Calculated properties

* wurtzite AlN, Li substituting for Al neighboring Hf substituting for Al, charge 0, spin 1/2, about C1 symmetry: r2SCAN on HSE06 geometries net unpaired spin on all aluminum atoms combined 0.00 electrons, net unpaired spin on all hafnium atoms combined 0.00 electrons, net unpaired spin on all lithium atoms combined 0.03 electrons, net unpaired spin on all nitrogen atoms combined 0.97 electrons